First-principles data

GGA-PBEsol run on ZrPtS3Se (#6) (remark: doubtful: it includes the strain energy of another functional's geometry) finished: formation energy from the elements = -0.9 eV atom⁻¹
rSCAN run on ZnTiF6 (#148) (remark: doubtful: it includes the strain energy of another functional's geometry) finished: formation energy from the elements = -3.3 eV atom⁻¹
HSE run on Zr2B3 (#63) finished: formation energy from the elements = -1.0 eV atom⁻¹
HSE run on K2ZnS2 (Ibam) (remark: doubtful: it includes the strain energy of another functional's geometry) finished: formation energy from the elements = -1.2 eV atom⁻¹
vdW-DF-cx run on AuSn (#191) (remark: doubtful: it includes the strain energy of another functional's geometry) finished: formation energy from the elements = 0.0 eV atom⁻¹ [observed: AuSn (NiAs type, P63/mmc): formation enthalpy -30.1 kJ/mol (298 K)]
DFT-LDA run on C6H4BClF3PO2 (#15) (remark: doubtful: it includes the strain energy of another functional's geometry) finished: formation energy from the elements = -0.8 eV atom⁻¹
HSE run on HfMoSe3Te (Pm) (remark: doubtful: it includes the strain energy of another functional's geometry) finished: formation energy from the elements = -0.8 eV atom⁻¹
r²SCAN+SOC run on MgZnGaAl2 (#107) finished: formation energy from the elements = -0.1 eV atom⁻¹
rSCAN run on Hf2ZrSiC4 (#156), P3m1-ordered, unlike-pair fraction 10% (remark: doubtful: it includes the strain energy of another functional's geometry) finished: formation energy from the elements = -0.3 eV atom⁻¹
r²SCAN run on Co15AgSn4 (P4/mmm) (remark: doubtful) finished: formation energy from the elements = 0.2 eV atom⁻¹
GGA-PBEsol run on Li3MgIn4 (P-4m2) finished: formation energy from the elements = -0.2 eV atom⁻¹
r²SCAN run on VNbS2Se2 (#164) (remark: doubtful: it includes the strain energy of another functional's geometry) finished: formation energy from the elements = -1.0 eV atom⁻¹
r²SCAN run on HfZrSnO6 (#107) finished: formation energy from the elements = -3.1 eV atom⁻¹
rMS-RPBEl run on MgZrO3 (R-3) (remark: doubtful: it includes the strain energy of another functional's geometry) finished: formation energy from the elements = -3.0 eV atom⁻¹
WC run on Cu2BiScSe4 (#38) finished: formation energy from the elements = -0.5 eV atom⁻¹
GGA-PBEsol run on Fe6Al2GaB6 (#12) finished: formation energy from the elements = -0.4 eV atom⁻¹
GGA-PBEsol run on Zr6FeNi (#139) finished: formation energy from the elements = -0.1 eV atom⁻¹
HSE run on InAl2GaSb3As (Pm) (remark: doubtful: it includes the strain energy of another functional's geometry) finished: formation energy from the elements = -0.3 eV atom⁻¹
vdW-DF-cx run on C26H12S8 (#2) (remark: doubtful: it includes the strain energy of another functional's geometry) finished: formation energy from the elements = 0.1 eV atom⁻¹
DFT-LDA run on SnGe2S3 (#11) (remark: doubtful: it includes the strain energy of another functional's geometry) finished: formation energy from the elements = -0.4 eV atom⁻¹
DFT-LDA run on Cu3AgHf2S4Se2 (#1) (remark: doubtful: it includes the strain energy of another functional's geometry) finished: formation energy from the elements = -0.7 eV atom⁻¹
BEEF-vdW run on CoPSe4 (#12) (remark: doubtful: it includes the strain energy of another functional's geometry) finished: formation energy from the elements = -0.1 eV atom⁻¹
r²SCAN run on SrCoZnGa2 (#123) finished: formation energy from the elements = -0.3 eV atom⁻¹
HSE run on Hf3SnO2 (#12) finished: formation energy from the elements = -1.5 eV atom⁻¹